First-principles data

An In atom (bonded to 5 O; to 4 O without the defect; 2.65 Å from the defect) at interstitial H (charge -1; as a hydroxyl; nearest metals Zn at 2.4 Å, In at 2.7 Å, In at 2.8 Å, Zn at 2.9 Å and In at 2.9 Å) in InGaZnO₄ in a low-density amorphous state at 4.75 g/cm³ was studied in LAK on r2SCAN geometries (remark: such values missed their lab check, which had only other elements; a learned potential made the glass; metals trap two of the electrons, and in HSE06 such forms are almost never as stable as charge +1; includes a lasting rearrangement of the glass), where its quadrupole coupling C_Q of ¹¹⁵In equals 73 MHz.